* the aqueous conversion of [Cu(C3H4N2)(H2O)3]⁺ (roughly seesaw, singlet, ligand bound by 1 ring N, protonated at ring N) to [Cu(C3H4N2)(H2O)]⁺ (linear, singlet, ligand bound by 1 ring N, protonated at ring N), balanced by liquid water; ligand, in any protonation state: pyrazole: ωB97M-V/SMD//B3LYP-D4 with no outer waters (remark: not checked against measurements) ΔG° at 25 °C -8.9 kJ mol⁻¹
* the aqueous conversion of [Fe(NH3)(H2O)5]²⁺ (octahedral, quintet) to [Fe(NH3)(H2O)4]²⁺ (trigonal bipyramidal, quintet), balanced by liquid water: PBE0-D3(BJ)/SMD//B3LYP-D4 with no outer waters (remark: not checked against measurements) ΔG° at 25 °C 9.5 kJ mol⁻¹
* the aqueous conversion of [Zr(OH)(H2O)6]³⁺ (pentagonal bipyramidal, singlet) to [Zr(OH)(H2O)7]³⁺ (dodecahedral, singlet), balanced by liquid water: LC-ωPBE-D3(BJ)/SMD//B3LYP-D4 with no outer waters (remark: not checked against measurements) ΔG° at 25 °C 0.6 kJ mol⁻¹
* aqueous conversion of [Ni(C3H5NO2S)(H2O)3] (octahedral, triplet, ligand bound by 1 amine N, 1 carboxyl O and 1 thiol S) to [Ni(C3H5NO2S)(H2O)2] (square pyramidal, triplet, ligand bound by 1 amine N, 1 carboxyl O and 1 thiol S), balanced by liquid water; ligand, in any protonation state: L-cysteinate: r²SCAN-D4/SMD//B3LYP-D4 with no outer waters (remark: not checked against measurements) ΔG° at 25 °C 19.2 kJ mol⁻¹
* the aqueous conversion of [Cu(S2O3)(H2O)3]⁻ (roughly seesaw, singlet, ligand bound by 1 S) to [Cu(S2O3)(H2O)]⁻ (linear, singlet, ligand bound by 1 S), balanced by liquid water; ligand, in any protonation state: thiosulfate: r²SCAN-D4/SMD//B3LYP-D4 with no outer waters (remark: not checked against measurements) ΔG° at 25 °C 4.5 kJ mol⁻¹
* the aqueous conversion of [Co(C2H3O2)(H2O)5]²⁺ (octahedral, singlet, ligand bound by 1 carboxyl O) to [Co(C2H4O2)(OH)(H2O)4]²⁺ (octahedral, quintet, ligand bound by 1 carboxyl O, protonated at carboxyl O), balanced by liquid water; ligand, in any protonation state: acetate: PBE0-D3(BJ)/SMD//B3LYP-D4 with no outer waters (remark: not checked against measurements) ΔG° at 25 °C 6.7 kJ mol⁻¹
* the aqueous conversion of [Ni(OH)2(H2O)4] (octahedral, triplet) to [Ni(OH)2(H2O)2] (square planar, triplet), balanced by liquid water: PBE0-D3(BJ)/SMD//B3LYP-D4 with no outer waters (remark: not checked against measurements) ΔG° at 25 °C 2.3 kJ mol⁻¹
* aqueous conversion of [Cu(C2H3N3)(H2O)2]⁺ (distorted T-shaped, singlet, ligand bound by 1 ring N, protonated at ring N) to [Cu(C2H3N3)(H2O)2]⁺ (T-shaped, singlet, ligand bound by 1 ring N, protonated at ring N), ligand, in any protonation state: 1,2,4-triazole: ωB97M-V/SMD//B3LYP-D4 with no outer waters (remark: not checked against measurements) ΔG° at 25 °C 5.3 kJ mol⁻¹
* aqueous conversion of [Cu(C2H8N2)(OH)(H2O)2]⁺ (square pyramidal, doublet, ligand bound by 2 amine N) to [Cu(C2H8N2)(OH)(H2O)]⁺ (square planar, doublet, ligand bound by 2 amine N), balanced by liquid water; ligand, in any protonation state: ethylenediamine: r²SCAN-D4/SMD//B3LYP-D4 with no outer waters (remark: not checked against measurements) ΔG° at 25 °C 0.9 kJ mol⁻¹
* the aqueous conversion of [In(C2H5O7P2)(OH)(H2O)3]⁻ (octahedral, singlet, ligand bound by 2 phosphoryl O, protonated at alcohol O and phosphoryl O) to [In(C2H6O7P2)(OH)2(H2O)3]⁻ (pentagonal bipyramidal, singlet, ligand bound by 2 phosphoryl O, protonated at alcohol O and phosphoryl O ×2), balanced by liquid water; ligand, in any protonation state: 1-hydroxyethane-1,1-diphosphonate: ωB97M-V/SMD//B3LYP-D4 with no outer waters (remark: not checked against measurements) ΔG° at 25 °C 35.3 kJ mol⁻¹
* aqueous conversion of [Cr(SO4)(H2O)5]⁺ (octahedral, quartet, ligand bound by 1 sulfuryl O) to [Cr(SO4)(H2O)4]⁺ (octahedral, quartet, ligand bound by 2 sulfuryl O), balanced by liquid water; ligand, in any protonation state: sulfate: r²SCAN-D4/SMD//B3LYP-D4 with no outer waters (remark: not checked against measurements) ΔG° at 25 °C 9.4 kJ mol⁻¹
* the aqueous conversion of [TaO(OH)4(H2O)]⁻ (octahedral, singlet) to [Ta(OH)6]⁻ (octahedral, singlet), balanced by liquid water: ωB97M-V/SMD//B3LYP-D4 with 12 explicit outer waters and a learned potential's vibrations (remark: not checked against measurements; unsure by about 10 kJ/mol) ΔG° at 25 °C 18.0 kJ mol⁻¹
* aqueous conversion of [Co(C2H4O7P2)(H2O)4]²⁻ (octahedral, quartet, ligand bound by 2 phosphoryl O, protonated at alcohol O) to [Co(C2H4O7P2)(H2O)3]²⁻ (trigonal bipyramidal, quartet, ligand bound by 2 phosphoryl O, protonated at alcohol O), balanced by liquid water; ligand, in any protonation state: 1-hydroxyethane-1,1-diphosphonate: ωB97M-V/SMD//B3LYP-D4 with no outer waters (remark: not checked against measurements) ΔG° at 25 °C 13.5 kJ mol⁻¹
* the aqueous conversion of [Al(C6H5O2)(H2O)4]²⁺ (octahedral, singlet, ligand bound by 1 phenolic O and 1 phenolic OH, protonated at coordinated phenolic O) to [Al(C6H5O2)(H2O)5]²⁺ (octahedral, singlet, ligand bound by 1 phenolic O, protonated at phenolic O), balanced by liquid water; ligand, in any protonation state: catecholate: LC-ωPBE-D3(BJ)/SMD//B3LYP-D4 with no outer waters (remark: not checked against measurements) ΔG° at 25 °C 13.1 kJ mol⁻¹
* aqueous conversion of [In(C2H4NO2)(H2O)4]²⁺ (octahedral, singlet, ligand bound by 1 amine N and 1 carboxyl O) to [In(C2H5NO2)(OH)(H2O)4]²⁺ (octahedral, singlet, ligand bound by 1 carboxyl O, protonated at amine N), balanced by liquid water; ligand, in any protonation state: glycinate: r²SCAN-D4/SMD//B3LYP-D4 with no outer waters (remark: not checked against measurements) ΔG° at 25 °C 6.5 kJ mol⁻¹
* aqueous conversion of [Ca(C3H2O4)(H2O)7] (square antiprismatic, singlet, ligand bound by 1 carboxyl O) to [Ca(C3H2O4)(H2O)5] (capped trigonal prismatic, singlet, ligand bound by 2 carboxyl O), balanced by liquid water; ligand, in any protonation state: malonate: ωB97M-V/SMD//B3LYP-D4 with 12 explicit outer waters and a learned potential's vibrations (remark: not checked against measurements; unsure by about 10 kJ/mol) ΔG° at 25 °C 5.0 kJ mol⁻¹
* the aqueous conversion of [Sc(NH2OH)(H2O)6]³⁺ (capped octahedral, singlet, ligand bound by 1 O on N, protonated at amine N) to [Sc(NH2OH)(H2O)5]³⁺ (octahedral, singlet, ligand bound by 1 O on N, protonated at amine N), balanced by liquid water; ligand, in any protonation state: hydroxylamine: LC-ωPBE-D3(BJ)/SMD//B3LYP-D4 with no outer waters (remark: not checked against measurements) ΔG° at 25 °C -8.1 kJ mol⁻¹
* the aqueous conversion of [Ce(SO4)2(H2O)5] (distorted capped square antiprismatic, singlet, ligand bound by 4 sulfuryl O) to [Ce(SO4)2(H2O)4] (dodecahedral, singlet, ligand bound by 4 sulfuryl O), balanced by liquid water; ligand, in any protonation state: sulfate: PBE0-D3(BJ)/SMD//B3LYP-D4 with no outer waters (remark: not checked against measurements) ΔG° at 25 °C 1.5 kJ mol⁻¹
* aqueous conversion of [CdCl2(OH)(H2O)2]⁻ (trigonal bipyramidal, singlet) to [CdCl2(OH)]⁻ (trigonal planar, singlet), water in the balanced reaction taken as liquid: LC-ωPBE-D3(BJ)/SMD//B3LYP-D4 with no outer waters (remark: not checked against measurements) ΔG° at 25 °C -6.0 kJ mol⁻¹
* aqueous conversion of [Cu(NO2)(H2O)3] (roughly tetrahedral, singlet, ligand bound by 1 N) to [Cu(NO2)(H2O)2] (T-shaped, singlet, ligand bound by 1 N), balanced by liquid water; ligand, in any protonation state: nitrite: r²SCAN-D4/SMD//B3LYP-D4 with no outer waters (remark: not checked against measurements) ΔG° at 25 °C 5.7 kJ mol⁻¹
* the aqueous conversion of [Fe(C3H2O4)(H2O)4]⁺ (octahedral, sextet, ligand bound by 2 carboxyl O) to [Fe(C3H3O4)(OH)(H2O)3]⁺ (octahedral, sextet, ligand bound by 2 carboxyl O, protonated at carboxyl O), balanced by liquid water; ligand, in any protonation state: malonate: LC-ωPBE-D3(BJ)/SMD//B3LYP-D4 with no outer waters (remark: not checked against measurements) ΔG° at 25 °C 18.8 kJ mol⁻¹
* the aqueous conversion of [Ge(C2H2O3)(OH)2(H2O)] (trigonal bipyramidal, singlet, ligand bound by 1 alcohol O and 1 carboxyl O) to [Ge(C2H3O3)(OH)3] (tetrahedral, singlet, ligand bound by 1 alcohol O, protonated at carboxyl O), balanced by liquid water; ligand, in any protonation state: glycolate: r²SCAN-D4/SMD//B3LYP-D4 with no outer waters (remark: not checked against measurements) ΔG° at 25 °C 10.5 kJ mol⁻¹
* aqueous conversion of [Hf(C6H4O2)(OH)3(H2O)]⁻ (distorted octahedral, singlet, ligand bound by 2 phenolic O) to [Hf(C6H4O2)(OH)3(H2O)2]⁻ (pentagonal bipyramidal, singlet, ligand bound by 2 phenolic O), balanced by liquid water; ligand, in any protonation state: catecholate: r²SCAN-D4/SMD//B3LYP-D4 with no outer waters (remark: not checked against measurements) ΔG° at 25 °C 19.4 kJ mol⁻¹
* aqueous conversion of [Ag(H2O)5]⁺ (trigonal bipyramidal, singlet) to [Ag(H2O)4]⁺ (tetrahedral, singlet), water in the balanced reaction taken as liquid: ωB97M-V/SMD//B3LYP-D4 with no outer waters (remark: not checked against measurements; a structure keeps a stray imaginary mode) ΔG° at 25 °C -2.3 kJ mol⁻¹
* aqueous conversion of [Fe(CN)4(H2O)2]⁻ (octahedral, doublet, ligand bound by 4 C) to [Fe(CN)4(H2O)2]⁻ (octahedral, sextet, ligand bound by 4 C), ligand, in any protonation state: cyanide: LC-ωPBE-D3(BJ)/SMD//B3LYP-D4 with no outer waters (remark: not checked against measurements) ΔG° at 25 °C 98.7 kJ mol⁻¹
* the aqueous conversion of [Co(NH2OH)(OH)(H2O)4]⁺ (octahedral, quartet, ligand bound by 1 amine N, protonated at O on N) to [Co(NH2OH)(OH)(H2O)3]⁺ (trigonal bipyramidal, quartet, ligand bound by 1 amine N, protonated at O on N), balanced by liquid water; ligand, in any protonation state: hydroxylamine: ωB97M-V/SMD//B3LYP-D4 with no outer waters (remark: not checked against measurements) ΔG° at 25 °C 14.3 kJ mol⁻¹
* the aqueous conversion of [Ta(C4H5NO4)(OH)3] (distorted octahedral, singlet, ligand bound by 1 amine N and 2 carboxyl O) to [Ta(C4H6NO4)(OH)4] (octahedral, singlet, ligand bound by 2 carboxyl O, protonated at amine N), balanced by liquid water; ligand, in any protonation state: L-aspartate: LC-ωPBE-D3(BJ)/SMD//B3LYP-D4 with no outer waters (remark: not checked against measurements) ΔG° at 25 °C 22.7 kJ mol⁻¹
* aqueous conversion of [RuO3(OH)(H2O)]⁻ (trigonal bipyramidal, triplet) to [RuO2(OH)3]⁻ (trigonal bipyramidal, singlet), water in the balanced reaction taken as liquid: ωB97M-V/SMD//B3LYP-D4 with 12 explicit outer waters and a learned potential's vibrations (remark: not checked against measurements; unsure by about 10 kJ/mol) ΔG° at 25 °C 20.0 kJ mol⁻¹
* the aqueous conversion of [Cu(C2H3O2)2]⁻ (linear, singlet, ligand bound by 2 carboxyl O) to [Cu(C2H3O2)2(H2O)]⁻ (T-shaped, singlet, ligand bound by 2 carboxyl O), balanced by liquid water; ligand, in any protonation state: acetate: PBE0-D3(BJ)/SMD//B3LYP-D4 with no outer waters (remark: not checked against measurements) ΔG° at 25 °C 22.8 kJ mol⁻¹
* the aqueous conversion of [TaO(NH3)(OH)3(H2O)] (distorted octahedral, singlet) to [TaO(NH3)(OH)3] (trigonal bipyramidal, singlet), balanced by liquid water: ωB97M-V/SMD//B3LYP-D4 with no outer waters (remark: not checked against measurements) ΔG° at 25 °C 6.1 kJ mol⁻¹
* aqueous conversion of [Co(C6H5O)(H2O)5]⁺ (octahedral, quartet, ligand bound by 1 phenolic O) to [Co(C6H5O)(H2O)4]⁺ (trigonal bipyramidal, quartet, ligand bound by 1 phenolic O), balanced by liquid water; ligand, in any protonation state: phenolate: r²SCAN-D4/SMD//B3LYP-D4 with no outer waters (remark: not checked against measurements) ΔG° at 25 °C 11.0 kJ mol⁻¹
* aqueous conversion of [Ce(NH2O)(H2O)6]²⁺ (distorted dodecahedral, doublet, ligand bound by 1 O on N and 1 amine N) to [Ce(NH2O)(H2O)7]²⁺ (capped square antiprismatic, doublet, ligand bound by 1 O on N and 1 amine N), balanced by liquid water; ligand, in any protonation state: hydroxylamine: PBE0-D3(BJ)/SMD//B3LYP-D4 with no outer waters (remark: not checked against measurements) ΔG° at 25 °C 5.2 kJ mol⁻¹